DFT (PBEsol) gives a (111)-oriented rock-salt MgO/ZnO superlattice (cation planes per layer: 3/1, cell: stress-free, space group: R-3m, axes: pseudocubic a ≤ b ≤ c, T: 0 K, single domain, constant strain) (remark: not checked against measurements; r2SCAN+rVV10 misses the rise in permittivity seen in real (Be,Mg)O films) a smallest principal component of the static permittivity tensor of 12.0, a principal static dielectric constant ε_2 (ε_1 ≤ ε_2 ≤ ε_3) of 13.6 and an ε_static (largest eigenvalue) of 13.6. HSE06 on r2SCAN geometries gives an O atom (bonded to 2 In, 1 Ga and 1 Zn; 3.90 Å from the defect) at interstitial H (charge -1; as a hydroxyl; nearest metals In at 2.6 Å, Ga at 2.8 Å, In at 2.9 Å, Ga at 3.0 Å and In at 3.1 Å) in amorphous In-Ga-Zn oxide (In:Ga:Zn = 2:3:1) (remark: such values missed their lab check; a learned potential made the glass; metals trap two of the electrons, and in HSE06 such forms are almost never as stable as charge +1; includes a lasting rearrangement of the glass) a NQCC C_Q for ¹⁷O of -3.05 MHz. rev-vdW-DF2 predicts that an ordered monolayer of the thiol C11H24S (R-SH → RS* + H*, R = undecyl, H* on a surface anion) on clean rutile TiO2(110) (grafting density 5.23 molecules/nm², 2 per simulation cell) (remark: sensitive to the slab's thickness; not every molecule is bonded to the surface; protons moved, so the layer isn't quite the equation's product) has a total number of gauche linkages in the tails of 0 per cell, an average number of bonds between adsorbate and surface, N_b of 0.5 per molecule and a molecule–substrate bond length d(S–Ti) of 2.39 angstrom. ωB97M-V/SMD//B3LYP-D4 predicts that Si–N bond cleavage in Si(CH2SiH3)(OH)2-NHSiH3 (a cluster model of SiCN) by aqueous F⁻ in the presence of NH4⁺ (associative mechanism, 3 additional explicit waters, preformed etchant complex at 1 mol/L) (remark: this method missed its lab check) has a G(product complex) − G(separated reactants) at 25 °C of -5.3 kJ mol⁻¹. r2SCAN on r2SCAN+rVV10 geometries gives a Cl atom (in Cl4W; bonded to W, and to Ti of the surface; one of 4 alike) of the adsorbed product of the step WCl5 → WCl4* + Cl* on bare, unpassivated (100) TiN (adsorption density 0.86 nm⁻²) (remark: may be in another magnetic state; the product may have lower forms) a ground-state partial charge on Cl from Bader analysis of -0.63 e, a q_Bader(Cl) with the core hole (hole charge included) of -0.05 e, a ΔN_Bader of the adsorbate (core-hole state minus ground state, overestimates charge transfer) of 0.73 and a spread of the Cl 2p3/2 initial-state shifts across like atoms (highest minus lowest) of 0.19 eV. rev-vdW-DF2 on r2SCAN+rVV10 geometries predicts that one triplet O2 molecule in amorphous phase of Hf2Si2O5N2 (at the bottleneck of one simulation cell, centered 1.77 Å from the nearest atom of the unperturbed glass, shortest guest–host contact O···O 2.32 Å) (remark: not checked against measurements; a learned potential made the glass; bonds of the glass change; the search can miss sites where the gas takes an electron or reacts; for the intact gas, which may also react with the glass; what the saddle joins is unconfirmed; the top is approximate, as no saddle converged) has a permeation barrier (highest point on the lowest-barrier path through the glass, relative to the free gas) of 2.61 eV and an overall diffusion barrier along the optimal minimum-energy path (MEP) through the glass, referenced to the lowest-energy site of 2.55 eV. RPBE on r2SCAN geometries gives a PKA on the B sublattice of BN in F-43m (184-atom simulation box at 0 K, individual trajectory at recoil energy 74 eV, 4 bonded N neighbours, impulse along [0.34 0.92 -1] at 49° to the direction towards one of them, B atom 2.5 Å forward along the recoil axis and 0.6 Å off it) (remark: not checked against measurements) a total formation energy of the relaxed residual defects of 14.09 eV. BEEF-vdW on rev-vdW-DF2 geometries predicts that an ordered monolayer of the alkyne C14H26 (R-C≡CH → RCC* + ½ H2, R = dodecyl) on clean gold (111) surface (grafting density 3.92 molecules/nm², 2 per simulation cell) (remark: this kind of calculation missed its lab check; such changes were mostly too negative; without the herringbone reconstruction) has a work function change upon coating of -1.76 eV. binary-encounter-Bethe (BEB) theory on G0W0 levels//ωB97X-D3(BJ) predicts that gaseous Se(OEt)2 (name: diethoxoselenium) (remark: not checked against measurements) has an energy of the electron-impact ionisation cross-section maximum of 76 eV. rev-vdW-DF2 predicts that the transition state for diffusion of O into the N-terminated ε-TaN(10-11) surface (the most weakly bound atom of an adsorbed layer of 9.5 O atoms/nm² (8 per cell), with the others left on the surface, between its most stable site up to 2.15 Å deep and that 2.15 to 4.3 Å deep) (remark: the layer reconstructs the surface, and other reconstructions may be lower; a whole plane shifted sideways, so it may depend on the slab's size; the saddle leads to a state with a displaced host atom) has a frequency ν of the softer of the two O vibrations perpendicular to the diffusion path, host held fixed of 606 cm⁻¹ and a higher of the two O vibrational frequencies perpendicular to the path (host atoms fixed) of 768 cm⁻¹. r2SCAN+rVV10//rev-vdW-DF2 gives the splitting of adsorbed SiClI2 into adsorbed SiClI and one iodine adatom on the silicon-terminated (210) face of HfSi (axis lengths b < c < a) (remark: not checked against measurements) an energy change of the surface reaction, each species adsorbed on its own of -0.27 eV. optB88-vdW//rev-vdW-DF2 predicts that ZrCpCl3* + AlI2* → ZrCpCl2* + AlClI2* on Al-terminated D0_23-ZrAl3(110) (remark: the same calculation in rev-vdW-DF2 missed its lab check) has an activation energy E_a (reference: reactants adsorbed separately) of 0.23 eV. rev-vdW-DF2//r2SCAN+rVV10 gives the reaction SiCl4 → SiCl3* + Cl* (dissociative adsorption) on bare Ge(100) surface with buckled (asymmetric) dimers ordered p(2×2) (1.28 nm² simulation cell) (remark: not checked against measurements) an adsorption energy before reaction, E(adsorbed) − E(separated) of -0.39 eV, an energy of reaction, from isolated reactants to product of -1.32 eV and a reaction energy at the most stable site found, from separated reactants to product of -1.49 eV. DFT (PBEsol) gives the band of the wag of CH2 bonded to C and N (2 modes per cell) at the reacting site after the step O-H* + SiMe3(NC4H8) → O-SiMe2(NC4H8)* + CH4 on α-cristobalite SiO2(101) surface with 4.9 single silanol groups per nm² (slab model with a cell area of 1.6 nm²) (remark: not checked against measurements; the product may have lower forms; rough, from few k-points) an I_IR per cell (in-plane, x + y) of 11 km/mol. r2SCAN meta-GGA predicts that (011)-twinned MnP-type NiSi with Ni replaced by Ru at the twin boundary (solute coverage 3.01 atoms/nm²) has a nearest-neighbor Ru-Si distance (shortest) of 2.27 angstrom, a nearest-neighbor Ru-Ni distance (shortest) of 2.65 angstrom, a Bader charge on the ruthenium solute of -1.08 e and a normal expansion relative to the clean grain boundary of 0.03 angstrom. r2SCAN on HSE06 geometries predicts that the H interstitial complexed with an Y dopant on a Hf site in HfZrO4 in Pc (polar orthorhombic phase, Hf and Zr in alternate (001) planes, charge -1, spin 1/2, about C1 symmetry, nucleus: O with 1 Hf at 2.10 Å, 2 Zr at 2.13 to 2.20 Å and 1 Y at 2.38 Å, 2.2 Å from the atom with the most spin) (remark: this charge is never the stable one) has a ¹⁷O NQCC of 1.67 MHz and a site spin magnetisation (Voronoi-cell integration) of 0.051 electrons. LAK with a full core hole on r2SCAN geometries predicts that an O atom (of a hydroxyl; neighbours In at 2.11 Å (which has 5 O), In at 2.28 Å (6 O); H at 0.994 Å; 0.99 Å from the defect) at interstitial H (charge +1; as a hydroxyl; nearest metals Zn at 2.5 Å, In at 2.6 Å, In at 2.6 Å, Zn at 2.7 Å and In at 2.8 Å) in amorphous In-Zn oxide (In:Zn = 2:1) (1 eV broadening, energy scale calibrated to ZnO's measured peak) (remark: such values missed their lab check; a learned potential made the glass) has an O K-edge absorption onset at a cross section of 0.25 Mb of 532.64 eV, an absorption-weighted mean photon energy ⟨E⟩ at the O K edge from 528 to 548 eV of 539.22 eV, an E_peak (O K-edge XAS, peak 1 of 2) of 535.0 eV and an O K-edge NEXAFS peak energy (2nd peak out of 2) of 539.1 eV. transition-state theory on HSE06-D3(BJ)//r2SCAN+rVV10 with a ωB97M-V cluster correction gives the etch step (*Si)3CH + H(g) → (*Si)2CH2 + *Si• (H• breaking the C-Si back bond, from the C side) on H-terminated 4H-SiC(000-1) (one H per surface C atom) (lateral cell size: 0.98 nm²) (remark: r2SCAN+rVV10 missed its lab check on barriers; a lower path may exist; on the hexagonally stacked one of this polytype's two terraces; semilocal DFT tends to lower or remove radicals' barriers) a log base 10 of the number of barrier crossings per second per open site from the gas at 25 °C and 1 Torr of -17.8, a log base 10 of the number of barrier crossings per second per open site from the gas at 250 °C and 1 Torr of -7.9 and a log base 10 of the number of barrier crossings per second per open site from the gas at 600 °C and 1 Torr of -2.7. ωB97M-V//ωB97X-D3(BJ) predicts that the gas-phase ligand exchange NbBr5 + BCl3 → NbBr4Cl + BBrCl2 has a transmission coefficient κ (Eckart tunneling, highest TS, 100 °C) of 1, a transmission coefficient κ (Eckart tunneling, highest TS, 200 °C) of 1, a transmission coefficient κ (Eckart tunneling, highest TS, 300 °C) of 1 and a transmission coefficient κ (Eckart tunneling, highest TS, 400 °C) of 1. rev-vdW-DF2 predicts that the activated complex for phosphorus diffusion into the silicon-terminated (021) face of ZrSi2 (axes c < a < b, 1.6 P atoms/nm², between its most stable site on the surface and that up to 2.58 Å deep) (remark: the saddle leads to a state with a displaced host atom) has a largest atomic displacement in the host lattice of 1.22 angstrom and a host-lattice strain energy of 2.99 eV. r2SCAN meta-GGA gives an In atom (with a share of the trapped electrons; neighbours O at 2.08, 2.17, 2.23 and 2.39 Å; nearest metal In at 2.96 Å; 3.98 Å from the defect) at an O vacancy holding one H (charge -1; as H on metal; the missing O was bonded to 4 Zn; nearest metals Zn at 1.8 Å, Zn at 1.9 Å, Zn at 2.1 Å, Zn at 2.1 Å and Ga at 3.5 Å) in amorphous In-Ga-Zn oxide (In:Ga:Zn = 5:1:6) (remark: such values missed their lab check, which had only other elements; a learned potential made the glass; it may ionize in a larger cell; metals trap two of the electrons, and in HSE06 such forms are almost never as stable as charge +1) a nuclear quadrupole interaction constant C_Q(¹¹⁵In) of -268 MHz and an asymmetry η_Q of the quadrupole coupling tensor of 0.32. r2SCAN+rVV10 gives a W dopant on a Bi site in α-Bi2Te3 a d_NN(W–Te) at q = +3 of 2.62 angstrom, a displacement of W from the lattice site in charge state +3 of 0.05 angstrom, a d_NN(W–Te) at q = +2 of 2.72 angstrom, a displacement of W from the lattice site in charge state +2 of 0.13 angstrom, a d_NN(W–Te) at q = +1 of 2.75 angstrom and a displacement of W from the lattice site in charge state +1 of 0.19 angstrom. TASK on r2SCAN geometries predicts that 3C-SiC (F-43m) containing 1.5×10²¹ cm⁻³ of substitutional Se_Si (3.12% of the Si sublattice) (neutral dopants in a periodic supercell, lattice constants fixed at the undoped r2SCAN values, -43m site symmetry, without SOC) (remark: not checked against measurements; another form is close in energy, and other methods may prefer it; the mass is rough, as the band is strongly mixed) has a zone-folding-corrected Fermi velocity ratio v_F(doped)/v_F(undoped band) of 0.74. r2SCAN+rVV10//rev-vdW-DF2 predicts that the dissociation of adsorbed SiHCH3 into adsorbed SiCH3 and H on Mo/Si-terminated tetragonal MoSi2(110) (remark: not checked against measurements) has an energy change of the surface reaction, each species adsorbed on its own of 0.18 eV. binary-encounter-Bethe (BEB) theory on Hartree-Fock orbitals with an ωB97M-V threshold gives gaseous In(O)Me (name: methyloxoindium) (remark: this method missed its lab check) a peak value of the total electron ionisation cross-section Q_ion of 9.27 Å². r2SCAN meta-GGA predicts that a Ta dopant on a Mg site in MgZn7Se8 in F-43m (ordered alloy) has a d_NN(Ta–Se) at q = +3 of 2.41 angstrom, a displacement of Ta from the lattice site in charge state +3 of 0.02 angstrom, a d_NN(Ta–Se) at q = +2 of 2.46 angstrom, a displacement of Ta from the lattice site in charge state +2 of 0.02 angstrom, a d_NN(Ta–Se) at q = +1 of 2.52 angstrom and a displacement of Ta from the lattice site in charge state +1 of 0.01 angstrom. rev-vdW-DF2 predicts that an ordered monolayer of the sulfonic acid C6H6O3S (R-SO3H → RSO3* + H*, R = phenyl, H* on a surface anion) on pristine (10-10) face of GaN (grafting density 4.06 molecules/nm², 2 per simulation cell) has an average number of bonds between adsorbate and surface, N_b of 1.5 per molecule and an average O–Ga bond length (molecule–surface) of 1.95 angstrom. G0W0@ωB97X-D3(BJ)//ωB97X-D3(BJ) predicts that gaseous Sn(acac)2 (name: bis(acetylacetonato)tin) has an ionisation energy of occupied level 1, counted from the highest, degenerate levels grouped of 8.7 eV. HSE06 on r2SCAN geometries gives a Zn atom (bonded to 4 O; 2.99 Å from the defect) at an O vacancy holding one H (charge +1; as H on metal; the missing O was bonded to 2 Ga and 1 Zn; nearest metals Ga at 1.7 Å, Zn at 2.0 Å, Ga at 2.9 Å, Zn at 3.1 Å and Ga at 3.4 Å) in amorphous oxide of Ga and Zn in the atomic ratio 1:5 (remark: such values missed their lab check; a learned potential made the glass) a nuclear quadrupole coupling constant C_Q of ⁶⁷Zn of 47.4 MHz. r2SCAN meta-GGA gives an ordered substitutional alloy with S occupying 1/16 of the Ru sites in Ru in P63/mmc (neutral Ru15S cell of symmetry Pm, in tension along [0001], other stresses relaxed) (remark: the cell distorts with no load, and only one orientation of that was followed) an ε_trans along [2-1-10] at ε_axial = +1% of -0.2 %, an ε_trans along [2-1-10] at ε_axial = +2.5% of -0.5 %, an ε_trans along [2-1-10] at ε_axial = +5% of -0.9 %, an ε_trans along [2-1-10] at ε_axial = +7.5% of -1.2 %, an ε_trans along [2-1-10] at ε_axial = +8.8% of -1.5 % and an ε_trans along [2-1-10] at ε_axial = +9.4% of -1.7 %. r2SCAN+rVV10//rev-vdW-DF2 gives the elementary step acac* + H2O2* -> Hacac* + OOH* on the Ni(111) surface (Hacac: acetylacetone (enol), acac: acetylacetonate) (remark: the same calculation in rev-vdW-DF2 missed its lab check; only an estimate, as no saddle converged; a reactant or product has no intact minimum) an activation energy E_a (reference: reactants adsorbed separately) of 0.38 eV. r2SCAN+rVV10 predicts that a bilayer of GaSe-type GaInSe2 (Se-Ga-In-Se from the bottom) on GaSe-type GaInSe2 (Se-In-Ga-Se from the bottom) in AbbA AbbA stacking (stacking notation starts at the bottom, capitals mark anions) (remark: not checked against measurements) has a ΔE vs. AbbA BccB stacking of 78.93 meV per unit cell and an interlayer gap Δz between the interfacial atomic planes of 3.972 angstrom.